According to DFT-LDA, wurtzite Al0.67Sc0.33N with In on 12.5% of the cation sites (stress-free, one quasi-random Al26Sc16In6N48 cell) has a κ$_{⊥}$ (static, perpendicular to c, fixed strain) of 10.21 and a κ$_{33}$ (static, fixed strain) of 13.89.
At the HSE06 hybrid DFT level, wurtzite-type GaN with strontium substituted on 4.17% and titanium on 4.17% of the cation sites (zero stress, one Ga$_{44}$Sr$_{2}$Ti$_{2}$N$_{48}$ special quasirandom structure (SQS)) (remark: not checked against measurements) shows a κ$_{⊥}$ (static, perpendicular to c, fixed strain) of 9.89 and a κ$_{33}$ (static, fixed strain) of 11.19.
According to r2SCAN meta-GGA, wurtzite AlN with Ca on 16.7% of the cation sites and Si on 16.7% of the cation sites ((0001) film at +3% biaxial strain, one quasi-random Al32Ca8Si8N48 cell) (remark: not checked against measurements) has a κ$_{⊥}$ (static, perpendicular to c, fixed strain) of 10.25 and a κ$_{33}$ (static, fixed strain) of 10.80.
At the DFT (PBEsol) level, wurtzite GaN doped with 33.3% Gd on the cation sites (zero stress, one Ga$_{32}$Gd$_{16}$N$_{48}$ special quasirandom structure (SQS)) (remark: not checked against measurements) shows a κ$_{⊥}$ (static, perpendicular to c, fixed strain) of 12.54 and a κ$_{33}$ (static, fixed strain) of 15.79.
At the r2SCAN meta-GGA level, wurtzite-type AlN with zinc substituted on 8.33% and hafnium on 8.33% of the cation sites (zero stress, one Al$_{40}$Zn$_{4}$Hf$_{4}$N$_{48}$ special quasirandom structure (SQS)) shows a κ$_{⊥}$ (static, perpendicular to c, fixed strain) of 8.58 and a κ$_{33}$ (static, fixed strain) of 11.41.
At the HSE06 hybrid DFT level, wurtzite AlN doped with 33.3% In on the cation sites (zero stress, one Al$_{32}$In$_{16}$N$_{48}$ special quasirandom structure (SQS)) shows a κ$_{⊥}$ (static, perpendicular to c, fixed strain) of 8.90 and a κ$_{33}$ (static, fixed strain) of 10.23.
According to DFT-LDA, wurtzite Al$_{0.75}$Sc$_{0.25}$N doped with 16.7% Ga on the cation sites ((0001) layer biaxially strained by -2%, one Al$_{28}$Sc$_{12}$Ga$_{8}$N$_{48}$ quasirandom cell, no configurational averaging) (remark: not checked against measurements) has a κ$_{⊥}$ (static, perpendicular to c, fixed strain) of 9.47 and a κ$_{33}$ (static, fixed strain) of 11.44.
According to DFT-LDA, phosphorus-substituted Al$_{0.67}$Sc$_{0.33}$N in the wurtzite structure at an anion-site concentration of 4.17% (zero stress, one Al$_{32}$Sc$_{16}$P$_{2}$N$_{46}$ special quasirandom structure (SQS)) has a κ$_{⊥}$ (static, perpendicular to c, fixed strain) of 10.30 and a κ$_{33}$ (static, fixed strain) of 13.65.
At the DFT (PBEsol) level, wurtzite-type Al$_{0.67}$Sc$_{0.33}$N with calcium substituted on 8.33% and silicon on 8.33% of the cation sites (zero stress, one Al$_{24}$Sc$_{16}$Si$_{4}$Ca$_{4}$N$_{48}$ special quasirandom structure (SQS)) shows a κ$_{⊥}$ (static, perpendicular to c, fixed strain) of 10.66 and a κ$_{33}$ (static, fixed strain) of 15.06.
According to DFT-LDA, wurtzite GaN doped with 8.33% La on the cation sites ((0001) layer biaxially strained by -3%, one Ga$_{44}$La$_{4}$N$_{48}$ quasirandom cell, no configurational averaging) (remark: not checked against measurements) has a κ$_{⊥}$ (static, perpendicular to c, fixed strain) of 10.86 and a κ$_{33}$ (static, fixed strain) of 12.38.
At the r²SCAN+rVV10 level, wurtzite-structure Zn$_{0.67}$Mg$_{0.33}$O with 2.08% cation-site occupancy by germanium and 2.08% charge-compensating metal-site vacancies (zero stress, one Zn$_{30}$Mg$_{16}$GeO$_{48}$ special quasirandom structure (SQS)) (remark: not checked against measurements) shows a κ$_{⊥}$ (static, perpendicular to c, fixed strain) of 7.42 and a κ$_{33}$ (static, fixed strain) of 8.54.
At the r²SCAN+rVV10 level, wurtzite-type GaN with zinc substituted on 4.17% and tantalum on 2.08% of the cation sites (zero stress, one Ga$_{45}$Zn$_{2}$TaN$_{48}$ special quasirandom structure (SQS)) (remark: not checked against measurements) shows a κ$_{⊥}$ (static, perpendicular to c, fixed strain) of 9.85 and a κ$_{33}$ (static, fixed strain) of 11.02.
At the DFT-LDA level, wurtzite Al$_{0.75}$Sc$_{0.25}$N co-doped with Hf on 4.17% of cation sites and C on 4.17% of anion sites (zero stress, one Al$_{34}$Sc$_{12}$Hf$_{2}$C$_{2}$N$_{46}$ special quasirandom structure (SQS)) shows a κ$_{⊥}$ (static, perpendicular to c, fixed strain) of 9.73 and a κ$_{33}$ (static, fixed strain) of 14.45.
According to r2SCAN meta-GGA, wurtzite GaN with B on 16.7% of the cation sites ((0001) film at +3% biaxial strain, one quasi-random Ga40B8N48 cell) (remark: not checked against measurements) has a κ$_{⊥}$ (static, perpendicular to c, fixed strain) of 11.29 and a κ$_{33}$ (static, fixed strain) of 11.16.
According to DFT-LDA, wurtzite AlN doped with 16.7% Lu on the cation sites ((0001) layer biaxially strained by -1%, one Al$_{40}$Lu$_{8}$N$_{48}$ quasirandom cell, no configurational averaging) (remark: not checked against measurements) has a κ$_{⊥}$ (static, perpendicular to c, fixed strain) of 8.81 and a κ$_{33}$ (static, fixed strain) of 10.72.
According to DFT-LDA, wurtzite-type AlN with zinc substituted on 8.33% and hafnium on 8.33% of the cation sites ((0001) layer biaxially strained by -3%, one Al$_{40}$Zn$_{4}$Hf$_{4}$N$_{48}$ quasirandom cell, no configurational averaging) (remark: not checked against measurements) has a κ$_{⊥}$ (static, perpendicular to c, fixed strain) of 8.61 and a κ$_{33}$ (static, fixed strain) of 10.87.